Computed values

DFT-r2SCAN run on Ta substituting for Al at the Σ5 (310)[001] symmetric tilt grain boundary in L12 Al3Sc, substituting for Al 0.9 Å from the boundary plane, one solute atom per 1.06 nm² (remark: not checked against measurements) finished: solute segregation energy, referenced to a substitutional site in bulk Al₃Sc (negative values favour segregation) = -1.51 eV